SevenNet-0+D3(BJ) (machine-learned potential) predicts that TiSiO<sub>4</sub> (titanium orthosilicate) (F-43m, #216) has a bulk modulus of 119 GPa. PET-OMat-S (machine-learned potential) gives MoTiHfN<sub>3</sub> (P3m1, #156) a bulk modulus of 252 GPa. SevenNet-0 (machine-learned potential) gives NbTa<sub>3</sub>Li<sub>2</sub>Ag<sub>2</sub>O<sub>12</sub> (R3, #146) a bulk modulus of 104 GPa. PET-OMat-S (machine-learned potential) predicts that Cd<sub>2</sub>Ni<sub>3</sub>Co<sub>3</sub>N<sub>2</sub> (P4mm, #99) has a bulk modulus of 183 GPa. MACE-MPA-0 (machine-learned potential) gives AlY<sub>2</sub>InN<sub>4</sub> (P-4m2, #115) a bulk modulus of 127 GPa. MACE-MPA-0 (machine-learned potential) predicts that ZnLi<sub>3</sub> (Fm-3m, #225) has a bulk modulus of 19 GPa. MACE-MPA-0 (machine-learned potential) predicts that InCuCo (P6<sub>3</sub>/mmc, #194) has a bulk modulus of 122 GPa. MACE-MPA-0 (machine-learned potential) gives IrTi<sub>7</sub>Si<sub>8</sub> (Pm, #6) a bulk modulus of 145 GPa. PET-OMat-S+D3(BJ) (machine-learned potential) predicts that In2SeS (P-6m2) has a bulk modulus of 31 GPa. EAM (force field) gives AuPd<sub>6</sub>Al (P4/mmm, #123) a bulk modulus of 166 GPa. SevenNet-0 (machine-learned potential) predicts that Ba<sub>2</sub>AlTaO<sub>6</sub> (barium aluminum tantalate) (Fm-3m, #225) has a bulk modulus of 155 GPa. SevenNet-0 (machine-learned potential) gives Co<sub>3</sub>Mg<sub>2</sub>O<sub>5</sub> (I-4m2, #119) a bulk modulus of 118 GPa. PBEsol predicts that half-Heusler hafnium nickel tin has a bulk modulus of 141 GPa. r²SCAN+rVV10 gives SnPb<sub>3</sub>O (Pm-3m, #221) (on the lattice of Ca3SnO) a bulk modulus of 109 GPa. PBE gives ordered Al<sub>0.25</sub>In<sub>0.75</sub>N (Pm-3m, #221) a bulk modulus of 176 GPa. PET-OMAD-S (machine-learned potential) gives YAlN2 (Ima2) a bulk modulus of 138 GPa. PET-OMat-S (machine-learned potential) gives Al<sub>2</sub>GaScN<sub>4</sub> (Pm, #6) a bulk modulus of 168 GPa. optB88-vdW predicts that B<sub>4</sub>N<sub>3</sub>P (P-43m, #215) has a bulk modulus of 278 GPa. GFN1-xTB (tight binding) gives 2H-tungsten disulfide (remark: doubtful: it relaxed to a cell whose proportions differ from the given one's by over 8%) a bulk modulus of 63 GPa. When it is measured, the bulk modulus is 61 GPa. PBEsol predicts that ordered Ta<sub>0.5</sub>Nb<sub>0.5</sub>Sb (Imm2, #44) has a bulk modulus of 143 GPa. MACE-MPA-0 (machine-learned potential) gives RuTeSe (Pmn2<sub>1</sub>, #31) a bulk modulus of 136 GPa. MACE-MPA-0 (machine-learned potential) predicts that Fe3NiB2 (Fmm2) has a bulk modulus of 224 GPa. PET-OMAD-S (machine-learned potential) predicts that ScBi (scandium bismuthide) (Fm-3m, #225) (on the lattice of ScSb) has a bulk modulus of 83 GPa. PBE gives MgGeN<sub>2</sub> (magnesium germanium nitride) (R-3m, #166) a bulk modulus of 177 GPa.